Calculations on Gd4Fe4O11 (P1) with r2SCAN+U yield an energy above hull of 94 meV/atom and a density of 7.29 g/cm³.